We ran HSE03 on La6In2GaGe (F222) and found that its calculated band gap is 0.00 eV.

In experiments on UB2 (P6/mmm), a = 3.129, c = 3.989 Å (C32, B-rich) and the density is 12.7 g/cm³ (298 K). We ran r²SCAN on UB2 (P6/mmm) and found that its lattice constant a is 3.077 Å, its lattice constant c is 4.022 Å, its density is 13.07 g/cm³, its mean distance to the nearest neighbour is 2.079 Å and its shortest distance between two atoms is 1.777 Å.

When a B substitutional on N (B$_{\mathrm{N}}$) in Zr$_3$InN$_2$ (P6$_3$/mmc, no. 194) (1 of 12 replaced) is calculated with HSE, the substitution energy is 1.83 eV.

We ran rVV10 on a neutral Cl vacancy defect (Vac$_{\mathrm{Cl}}$) in tetragonal antiperovskite Li$_2$HOCl (40-atom supercell) and found that its net spin moment of the cell is 1 μB and its largest spin moment on one atom is 0.018 μB.

We ran MS1 on a neutral O self-interstitial (O$_{\mathrm{i}}$) in Mg$_2$FeO$_4$ (Fddd, no. 70) (28-atom supercell) and found that its density of states within about 0.4 eV of the Fermi level is 0.285 states/eV per atom, its spin polarisation near the Fermi level is 99.31 %, its net spin moment of the cell is 16 μB and its largest spin moment on one atom is 3.671 μB.

We ran PET-OMAD-S (machine-learned potential) on a (11-20)-oriented Y$_3$PtZn$_2$ surface (P-3m1, no. 164) (9.8 Å thick) and found that its surface energy is 0.97 J/m².

When a (100)-oriented CdHgZnS$_3$ surface (P2$_1$, no. 4) (6.0 Å thick) is calculated with HSE, the mean distance to the nearest neighbour is 2.394 Å, the distance between the film's outermost nuclei is 4.080 Å and the shortest distance between two atoms is 2.372 Å.

We ran GGA-PBEsol on PbGeTeO$_6$ (P312, no. 149) and found that its energy of formation is -1.38 eV per atom.

When a (111)-oriented YbPb$_3$ surface (Pm-3m, no. 221) (8.3 Å thick) is calculated with GGA-PBEsol (remark: doubtful), the density of states within about 0.2 eV of the Fermi level is 0.889 states/eV per atom.

We ran r²SCAN on an Al substitutional on Si (Al$_{\mathrm{Si}}$) in IrPtSi$_4$ (Fddd, no. 70) (1 of 16 replaced) and found that its lattice constant a is 8.078 Å, its lattice constant b is 8.095 Å, its lattice constant c is 11.45 Å, its mean distance from the doped site to its 10 nearest neighbours is 2.712 Å and its change in volume per atom is 0.223 %.

We ran optB88-vdW on a (110)-oriented Sc$_5$ZrIn$_4$ surface (P4/mmm, no. 123) (9.3 Å thick) and found that its work function is 3.88 eV.

We ran r²SCAN on a (100)-oriented Zr$_2$Te surface (C2/m, no. 12) (22.8 Å thick) and found that its density of states within about 0.2 eV of the Fermi level is 0.829 states/eV per atom.

We ran HSE06+D3(BJ) on a sheet of ScSiSe3 (R-3) (1 layer) and found that its mean electron mass is 0.49 electron masses.

We ran GGA-PBEsol on a (110)-oriented Ni$_3$Fe surface (P4/mmm, no. 123) (5.2 Å thick) and found that its surface energy is 2.70 J/m².

When Mg substituting for Ge (4-fold site) in titanite-type CaGe2O5 (C2/c) (12.5% Mg) is calculated with r²SCAN, the lattice constant a is 6.670 Å, the lattice constant b is 8.850 Å, the lattice constant c is 7.057 Å, the mean distance from the doped site to its 4 nearest neighbours is 1.928 Å and the change in volume per atom is 2.777 %.

When a Zr substitutional on Ti (Zr$_{\mathrm{Ti}}$) in TiPdSi (Pnma, no. 62) (1 of 8 replaced) is calculated with r2SCAN-L, the substitution energy is -0.38 eV.